| crystal | system | method | remark | result |
|---|---|---|---|---|
| amorphous In-Ga-Zn oxide (In:Ga:Zn = 3:1:2) | Zn atom (bonded to 4 O; 3.82 Å from the defect) at an O vacancy (charge 0; the missing O was bonded to 2 In, 1 Ga and 1 Zn; nearest metals In at 1.5 Å, In at 1.7 Å, Ga at 2.3 Å, Zn at 2.9 Å and Ga at 3.4 Å) | r²SCAN | such values missed their lab check; a learned potential made the glass; includes a lasting rearrangement of the glass | quadrupole coupling C_Q of ⁶⁷Zn -20.7 MHz; field-gradient asymmetry η 0.70 |
| H-transfer step from adsorbed CH₃C(CH)OH to the Ru(101̄1) surface, CH₃C(CH)OH* → CH₂C(CH)OH* + H* | - | harmonic transition-state theory on optB88-vdW//rev-vdW-DF2 | the same calculation in rev-vdW-DF2 missed its lab check on barriers | log10 of the forward rate constant in s⁻¹ (200 °C) 7.0; log10 of the forward rate constant in s⁻¹ (300 °C) 8.0; log10 of the forward rate constant in s⁻¹ (400 °C) 8.7; log10 of the backward rate constant in s⁻¹ (300 °C, per site at unit coverages) 4.6 |